First-principles data

We ran LC-ωPBE-D3(BJ)/SMD//B3LYP-D4 on the aqueous cleavage of the Sc-O bond of Sc(OH)2(H2O)-OSi(OH)3 (a cluster model of a silicate of Sc) by OH⁻ (3 further explicit waters, etchant at 1 mol/L, hydrolysis) (remark: this method missed its lab check; the metal has fewer neighbors than in many solids, so may react far more easily than its film; the metal may hold too few waters; ωB97M-V's barriers on metals are below measured ones; forms with a further bridge, which can be much lower, were left out) and found that its overall free-energy barrier ΔG‡ (25 °C, largest climb from the reactants or any earlier minimum) is 40.5 kJ mol⁻¹ and its log10 k (Eyring, per bond, k in s⁻¹, 25 °C, 1 M etchant) is 5.7.
When the joint attack of H3PO4 and H3O⁺ in water that cleaves the Si–O bond of Si(OH)3-OGe(OH)3 (a molecular model of SiGe oxide) (3 further explicit waters, etchant at 1 mol/L, its parts already together, associative path) is calculated with ωB97M-V/C-PCM//B3LYP-D4 (remark: this method missed its lab check), the overall free-energy barrier ΔG‡ (25 °C, largest climb from the reactants or any earlier minimum) is 70.4 kJ mol⁻¹ and the decadic logarithm of the Eyring–Polanyi rate per bond in s⁻¹ at 25 °C with the pre-formed etchant complex at 1 mol dm⁻³ is 0.5.
We ran ωB97M-V/C-PCM//B3LYP-D4 on the aqueous-phase Si–N bond cleavage of Si(OSiH3)3–NHSiH3 (silicon oxynitride cluster) by OH⁻ in the presence of N(CH3)4⁺ (3 further explicit waters, etchant at 1 mol/L, its parts already together, associative path) (remark: this method missed its lab check; ωB97M-V's Si-N barriers are far below those from measured etch rates) and found that its overall free-energy barrier ΔG‡ (25 °C, largest climb from the reactants or any earlier minimum) is 51.3 kJ mol⁻¹ and its decadic logarithm of the Eyring–Polanyi rate per bond in s⁻¹ at 25 °C with the pre-formed etchant complex at 1 mol dm⁻³ is 3.8.
When the aqueous hydrolysis of the Si–N bond in the silicon nitride cluster model SiF3–N(SiH3)2, assisted by acetic acid (3 further explicit waters, etchant at 1 mol/L, associative path) is calculated with ωB97M-V/C-PCM//B3LYP-D4 (remark: this method missed its lab check; ωB97M-V's Si-N barriers are far below those from measured etch rates), the overall free-energy barrier ΔG‡ (25 °C, largest climb from the reactants or any earlier minimum) is 43.5 kJ mol⁻¹ and the log10 k (Eyring, per bond, k in s⁻¹, 25 °C, 1 M etchant) is 5.2.
When the silicon nitride wet-etch step in which H2O cleaves the Si-N bond of the model cluster Si(NH2)3-NH2 in aqueous solution (1 further explicit water, in pure water, an alternative to the lowest path found, associative path) is calculated with r2SCAN-D4/SMD//B3LYP-D4 (remark: this method missed its lab check; ωB97M-V's Si-N barriers are far below those from measured etch rates), the overall free-energy barrier ΔG‡ (25 °C, largest climb from the reactants or any earlier minimum) is 80.2 kJ mol⁻¹.
When the aqueous cleavage of the Ge-Si bond of Ge(SiH3)(OH)F-SiH3 (a cluster model of SiGe) by water (3 further explicit waters, in pure water, an alternative to the lowest path found, direct path with no adduct) is calculated with r2SCAN-D4/SMD//B3LYP-D4 (remark: this method missed its lab check; ωB97M-V's barriers for Ge and SiGe are far above those from measured etch rates), the overall free-energy barrier ΔG‡ (25 °C, largest climb from the reactants or any earlier minimum) is 145.1 kJ mol⁻¹.
When the two-HF pathway for Si–N cleavage of the silicon nitride model cluster Si(NH2)(OH)2-NH2 in water (3 further explicit waters, etchant at 1 mol/L, its parts already together, an alternative to the lowest path found, associative path) is calculated with r2SCAN-D4/SMD//B3LYP-D4 (remark: this method missed its lab check; ωB97M-V's Si-N barriers are far below those from measured etch rates), the overall free-energy barrier ΔG‡ (25 °C, largest climb from the reactants or any earlier minimum) is 43.7 kJ mol⁻¹.
We ran ωB97M-V/SMD//B3LYP-D4 on Si–H oxidation in Si(GeH3)3–H (SiGe model cluster) by ClO⁻(aq) (3 further explicit waters, etchant at 1 mol/L, multistep oxidation) (remark: this method missed its lab check; only the oxidant's O transfer was searched, and its Cl transfer may be much faster) and found that its overall free-energy barrier ΔG‡ (25 °C, largest climb from the reactants or any earlier minimum) is 100.2 kJ mol⁻¹, its log10 k (Eyring, per bond, k in s⁻¹, 25 °C, 1 M etchant) is -4.8 and its base-10 logarithm of the second-order rate constant per bond in L/(mol·s) from the Eyring equation at 25 °C and infinite dilution is -4.8.
We ran ωB97M-V/C-PCM//B3LYP-D4 on the aqueous cleavage of the Si-N bond of SiF3-N(SiH3)2 (a cluster model of silicon nitride) by H3PO4 (2 further explicit waters, etchant at 1 mol/L, associative path) (remark: this method missed its lab check; ωB97M-V's Si-N barriers are far below those from measured etch rates) and found that its overall free-energy barrier ΔG‡ (25 °C, largest climb from the reactants or any earlier minimum) is 37.1 kJ mol⁻¹ and its log10 k (Eyring, per bond, k in s⁻¹, 25 °C, 1 M etchant) is 6.3.
We ran PBE0-D3(BJ)/SMD//B3LYP-D4 on the OH⁻/N(CH3)4⁺ etching of the Si-H bond of the SiH2(GeH3)-H cluster (model for SiGe) in water (3 further explicit waters, etchant at 1 mol/L, its parts already together, associative path) (remark: this method missed its lab check) and found that its overall free-energy barrier ΔG‡ (25 °C, largest climb from the reactants or any earlier minimum) is 70.2 kJ mol⁻¹ and its decadic logarithm of the Eyring–Polanyi rate per bond in s⁻¹ at 25 °C with the pre-formed etchant complex at 1 mol dm⁻³ is 0.5.
When H3PO4-promoted aqueous hydrolysis of the Si–H bond in a SiH2(SiH3)-H cluster representing silicon (3 further explicit waters, etchant at 1 mol/L, direct path with no adduct) is calculated with PBE0-D3(BJ)/SMD//B3LYP-D4 (remark: this method missed its lab check), the overall free-energy barrier ΔG‡ (25 °C, largest climb from the reactants or any earlier minimum) is 126.3 kJ mol⁻¹ and the log10 k (Eyring, per bond, k in s⁻¹, 25 °C, 1 M etchant) is -9.3.
When the aqueous cleavage of the Si-N bond of SiF2-NH in the ring SiF2NH(SiH2NH) (a cluster model of silicon nitride) by acid hydrolysis with H3O⁺ (3 further explicit waters, etchant at 1 mol/L, direct path with no adduct) is calculated with LC-ωPBE-D3(BJ)/SMD//B3LYP-D4 (remark: this method missed its lab check; rough, as its top isn't a saddle; ωB97M-V's Si-N barriers are far below those from measured etch rates), the overall free-energy barrier ΔG‡ (25 °C, largest climb from the reactants or any earlier minimum) is 43.5 kJ mol⁻¹ and the log10 k (Eyring, per bond, k in s⁻¹, 25 °C, 1 M etchant) is 5.2.
We ran ωB97M-V/C-PCM//B3LYP-D4 on aqueous Si–N bond cleavage in Si(NHSiH3)(NH2)2-NH2 (Si3N4 cluster model) by H2O with the assistance of NH3 (3 further explicit waters, etchant at 1 mol/L, an alternative to the lowest path found, associative path) (remark: this method missed its lab check; ωB97M-V's Si-N barriers are far below those from measured etch rates) and found that its overall free-energy barrier ΔG‡ (25 °C, largest climb from the reactants or any earlier minimum) is 78.6 kJ mol⁻¹.
When the aqueous oxidation of the Si-Si bond of SiH2-SiH2 in the ring SiH2(SiH2)4 (a cluster model of amorphous silicon) by peracetic acid (3 further explicit waters, etchant at 1 mol/L, an alternative to the lowest path found, one-step oxidation) is calculated with r2SCAN-D4/SMD//B3LYP-D4 (remark: this method missed its lab check), the overall free-energy barrier ΔG‡ (25 °C, largest climb from the reactants or any earlier minimum) is 68.7 kJ mol⁻¹.
When the cleavage of the Zn–O bond of the Zn(OH)(H2O)2–OZn(OH)(H2O)2 cluster by H2SO4 in aqueous solution (model of In, Ga, Zn or Sn oxide, e.g. IGZO or ITO) (3 further explicit waters, etchant at 1 mol/L, its parts already together, a path on which the metal first binds the new group) is calculated with ωB97M-V/SMD//B3LYP-D4 (remark: this method missed its lab check; the metal has fewer neighbors than in many solids, so may react far more easily than its film; the metal may hold too few waters; ωB97M-V's barriers on metals are below measured ones; forms with a further bridge, which can be much lower, were left out), the overall free-energy barrier ΔG‡ (25 °C, largest climb from the reactants or any earlier minimum) is 32.8 kJ mol⁻¹ and the decadic logarithm of the Eyring–Polanyi rate per bond in s⁻¹ at 25 °C with the pre-formed etchant complex at 1 mol dm⁻³ is 7.0.
We ran ωB97M-V/SMD//B3LYP-D4 on the Sn–O bond-breaking reaction of HCl with the Sn(OH)3-OSn(OH)2CH3 cluster (Sn-oxo photoresist model) in water (3 further explicit waters, etchant at 1 mol/L, its parts already together, a path on which the metal first binds the new group) (remark: this method missed its lab check; the metal has fewer neighbors than in many solids, so may react far more easily than its film; the metal may hold too few waters; ωB97M-V's barriers on metals are below measured ones; forms with a further bridge, which can be much lower, were left out) and found that its overall free-energy barrier ΔG‡ (25 °C, largest climb from the reactants or any earlier minimum) is 35.5 kJ mol⁻¹ and its decadic logarithm of the Eyring–Polanyi rate per bond in s⁻¹ at 25 °C with the pre-formed etchant complex at 1 mol dm⁻³ is 6.6.